MgRh₆P₄ [P-6m2, No. 187], r2SCAN structure
functional: r2SCAN + Boltzmann transport with a constant mean free path
remark: not checked against measurements
transverse orbital magnetoresistance Δρ/ρ (averaged over three axes, with field times mean free path at 100 T nm): 3.1 %
transverse orbital magnetoresistance Δρ/ρ (averaged over three axes, with field times mean free path at 1000 T nm): 78 %
longitudinal orbital magnetoresistance Δρ/ρ (averaged over three axes, with field times mean free path at 100 T nm): 1.7 %
longitudinal orbital magnetoresistance Δρ/ρ (averaged over three axes, with field times mean free path at 1000 T nm): 25 %